When rhombohedral barium molybdenum fluoride (BaMoF₆) [R3̄] is calculated with MACE-MPA-0 (machine-learned potential), the bulk modulus is 25 GPa.
When monoclinic As₂La₂SSc₄ [Cm] is calculated with SevenNet-l3i5 (machine-learned potential), the bulk modulus is 62 GPa.
When AuNi3Sn3 [Cm] is calculated with PET-OMat-S (machine-learned potential), the bulk modulus is 104 GPa.
We ran PBEsol on Ti2HfCN2 [P-3m1] and found that its bulk modulus is 277 GPa.
When monoclinic cadmium tantalum oxide (CdTa₂O₆) [C2/m] is calculated with PBEsol, the bulk modulus is 116 GPa.
We ran r2SCAN on SrNbNO2 [I4cm] and found that its bulk modulus is 122 GPa.
When monoclinic Fe-Co-Pd-Ni compound Fe₂CoPdNi₂ [C2/m] is calculated with MACE-MPA-0 (machine-learned potential), the bulk modulus is 166 GPa.
When tetragonal indium gallium aluminum antimonide (In₂Ga₂AlSb₅) [I4̄m2] is calculated with PET-OMat-S+D3(BJ) (machine-learned potential), the bulk modulus is 46 GPa.
When trigonal Ir-Cu-Al compound Ir₂Cu₃Al₃ [P3m1] is calculated with PBEsol, the bulk modulus is 164 GPa.
When tetragonal cesium magnesium chloride (Cs₂MgCl₄) [I4/mmm] is calculated with HSE06, the bulk modulus is 18 GPa.
When Sr2Bi2O2S3 [C2/m] is calculated with MACE-MPA-0 (machine-learned potential), the bulk modulus is 36 GPa.
We ran PET-OMat-S (machine-learned potential) on orthorhombic calcium iron nitride (Ca₃FeN₃) [Cmcm] and found that its bulk modulus is 83 GPa.